DFT results

orthorhombic GaMgF5 (No. 20), Ga-site Sn (Sn_Ga) / r2SCAN with HSE06 band edges / unpaired electrons (charge +1) 0.00 / unpaired electrons (charge 0) 1 / unpaired electrons (charge -1) 0.00
chalcopyrite BeSiP2, P vacancy (V_P) / r2SCAN with HSE06 band edges / transition level above valence band (+1/0) 1.10 eV / transition level below conduction band (+1/0) 0.78 eV / transition level above valence band (0/-1) 1.81 eV / transition level below conduction band (0/-1) 0.06 eV
SrMgIn3 (I-4m2), (001) surface, ending in Sr over In / r2SCAN / work function 2.5 eV
WMoTe2Se2 (P-6m2), N on Se's site, in the growth that favours it most / r2SCAN+rVV10 with HSE06 band edges / formation energy with Fermi level at valence band top (charge 0) 1.96 eV / formation energy with Fermi level at valence band top (charge -1) 2.03 eV
monoclinic Ta2Ca4O9 (No. 14), Ca-site Tm (Tm_Ca), 2d site at (0.5, 0, 0.5) / r2SCAN with HSE06 band edges (remark: further charges may be stable; 4f levels left out) / transition level above valence band (+1/0) 5.05 eV / transition level below conduction band (+1/0) 0.53 eV
hexagonal Al2FeZr6 (No. 189), (11-20) slab, terminated by Zr over 2 Zr and, on the other side, terminated by 2 Zr over FeAl2 / r2SCAN / mean surface energy 1.70 J/m² / mean tensile surface stress averaged over directions 1.0 N/m
U2W3Si4 (P21/c), (100) surface, ending in Si over U / r2SCAN / surface energy 1.6 J/m²
monoclinic TiSrBaSe4 (No. 11), (010) slab, terminated by Se over BaSrTiSe2, from the bulk band edges / HSE06 / electron affinity 3.7 eV